Calculated properties

1. CdInGaO4 (Imma), neutral Cd-on-In antisite, 28-atom cell: PBE total spin magnetic moment of the cell 1 μB, largest atomic spin magnetic moment 0.135 μB
2. orthorhombic Pb3ZrTi2O9 (Pmm2, no. 25), F substituting for O (site 2 of 6), substitution level 1/18: PBEsol+U (remark: doubtful) total spin magnetic moment of the cell 0.377 μB, largest atomic spin magnetic moment 0.187 μB
3. chalcopyrite LiInS2 (I-42d), Sb substituting for S, 25% Sb: r²SCAN+D3(BJ) total spin magnetic moment of the cell 1 μB, largest atomic spin magnetic moment 0.311 μB
4. rhombohedral ordered Sc0.8Ga0.2N (R-3m, no. 166), neutral Ga vacancy, supercell of 40 atoms: PBE (remark: doubtful: the moment doesn't fit the electron count, so bands are partly filled on this k-mesh) total spin magnetic moment of the cell 1.27 μB, largest atomic spin magnetic moment 0.162 μB
5. trigonal Ge3N4 (P31c, no. 159), C substituting for N (site 3 of 4), substitution level 1/16: r2SCAN total spin magnetic moment of the cell 1 μB, largest atomic spin magnetic moment 0.424 μB
6. Ti3HfCN3 (R3m), V substituting for Ti (site 1 of 3), under +4.5% of biaxial strain in the (0001) plane, 1 in 12: PBEsol (remark: doubtful) total spin magnetic moment of the cell 0.849 μB, largest atomic spin magnetic moment 0.918 μB
7. otavite (CdCO3) (R-3c), B substituting for C, 12.5% B: PBEsol (remark: doubtful: the moment doesn't fit the electron count, so bands are partly filled on this k-mesh) total spin magnetic moment of the cell 0.853 μB, largest atomic spin magnetic moment 0.101 μB
8. GaAlAs2 (P3m1), Si substituting for As (site 1 of 6), 1 in 18: r2SCAN (remark: doubtful) total spin magnetic moment of the cell 0.257 μB, largest atomic spin magnetic moment 0.025 μB
9. In2Ga2Se3Te (P3m1), Si substituting for Ga (next to 1 In and 3 Se), 1 in 8: r²SCAN+D3(BJ) (remark: doubtful) total spin magnetic moment of the cell 0.333 μB, largest atomic spin magnetic moment 0.039 μB
10. trigonal Hf2ZrS3Se3 (P3m1, no. 156), Sb substituting for Se (site 3 of 3), substitution level 1/12: r²SCAN+rVV10 (remark: doubtful: the moment doesn't fit the electron count, so bands are partly filled on this k-mesh) total spin magnetic moment of the cell 0.556 μB, largest atomic spin magnetic moment 0.137 μB
11. tetragonal ordered In0.75Ga0.25Te (I-42m, no. 121), Fe substituting for Ga, substitution level 1/4: r2SCAN total spin magnetic moment of the cell 5 μB, largest atomic spin magnetic moment 3.575 μB
12. monoclinic ordered Hf0.25Zr0.5Ti0.25O2 (Pm, no. 6), Cu substituting for Ti, substitution level 1/4: r2SCAN total spin magnetic moment of the cell 1 μB, largest atomic spin magnetic moment 0.729 μB
13. SnSi5C6 (C2), neutral C interstitial, 36-atom cell: r²SCAN+rVV10 total spin magnetic moment of the cell 2 μB, largest atomic spin magnetic moment 0.425 μB
14. rhombohedral CaPdBr6 (R-3, no. 148), Ir substituting for Pd, substitution level 1/4: PBE total spin magnetic moment of the cell 1 μB, largest atomic spin magnetic moment 0.435 μB
15. SrHfMoO6 (F-43m), neutral Li interstitial, 36-atom cell: PBE (remark: doubtful) total spin magnetic moment of the cell 0.188 μB, largest atomic spin magnetic moment 0.053 μB
16. W4S3Se5 (P3m1), Cl substituting for Se (site 3 of 5), 1 in 15: rev-vdW-DF2 (remark: doubtful) total spin magnetic moment of the cell 0.107 μB, largest atomic spin magnetic moment 0.017 μB
17. cubic Cs2NaYF6 (Fm-3m, no. 225), S substituting for F, 8.33% S-doped: PBE total spin magnetic moment of the cell 1 μB, largest atomic spin magnetic moment 0.666 μB
18. rhombohedral ordered Mg0.5Cd0.5SnO3 (R3, no. 146), Al substituting for Sn (site 1 of 2), 12.5% Al-doped: PBEsol total spin magnetic moment of the cell 0.999 μB, largest atomic spin magnetic moment 0.088 μB
19. rhombohedral ordered Li2S0.5Se0.5 (R-3m, no. 166), Bi substituting for S, substitution level 1/4: PBEsol (remark: doubtful) total spin magnetic moment of the cell 0.926 μB, largest atomic spin magnetic moment 0.210 μB
20. Ba2ZrTiO6 (P4mm), neutral O vacancy (next to 2 Zr), 30-atom cell: PBEsol (remark: doubtful) total spin magnetic moment of the cell 0.427 μB, largest atomic spin magnetic moment 0.034 μB
21. Li4Cl3Br (Cmmm), Se substituting for Br, 1 in 4: RPBE (remark: doubtful) total spin magnetic moment of the cell 0.332 μB, largest atomic spin magnetic moment 0.151 μB
22. BiSb3Se3Te3 (Cm), P substituting for Se (next to 3 Bi and 3 Sb), 1 in 9: PBE+D3 (remark: doubtful) total spin magnetic moment of the cell 0.004 μB, largest atomic spin magnetic moment 0.001 μB
23. rhombohedral HfSSe (R3m, no. 160), P substituting for Se (site 2 of 2), substitution level 1/8: RPBE (remark: doubtful) total spin magnetic moment of the cell 0.481 μB, largest atomic spin magnetic moment 0.117 μB
24. AlBAsSb (R3m), neutral As vacancy, 28-atom cell: vdW-DF-C09 total spin magnetic moment of the cell 0.957 μB, largest atomic spin magnetic moment 0.395 μB